Computed values

Formula & System & Functional & Remark & Energy relative to the wurtzite film [meV per formula unit] \\
\hline
AlN in the flat-layer P6_3/mmc-type hexagonal structure (planarity imposed), cation sites 6.25% occupied by Si and 2.08% vacant for charge neutrality & clamped to the wurtzite phase's (0001) plane at -2% biaxial strain, one quasi-random Al44Si3N48 cell & r²SCAN & not checked against measurements & 558.8 \\
layered hexagonal (held flat) ZnO with Be on 8.33% of the cation sites & clamped to the wurtzite phase's (0001) plane at +3% biaxial strain, one quasi-random Zn44Be4O48 cell & PBEsol & not checked against measurements & 133.4 \\
GaN:Gd (33.3 cat%), layered hexagonal structure with the layers fixed flat & clamped to the wurtzite phase's (0001) plane at -2% biaxial strain, one quasi-random Ga32Gd16N48 cell & HSE06 on r²SCAN+rVV10 geometries & not checked against measurements & 391.0 \\